Calculated properties

Within DFT (PBEsol), ordered Sn0.25Si0.75 in R3m, no. 160 (keeping the GeSi3 lattice) is found to have a mean distance to the nearest neighbour of 2.320 Å and a mean distance from the Sn site to its 4 nearest neighbours of 2.450 Å.

O3 Y2 in P-421c, no. 114 ((110)-plane biaxial strain: +2.4%, cell clamped out of plane) was studied in r2SCAN meta-GGA, where its mean distance to the nearest neighbour equals 2.186 Å, its shortest distance from Y to its first shell of neighbours equals 2.172 Å and its longest distance from Y to its first shell of neighbours equals 2.363 Å.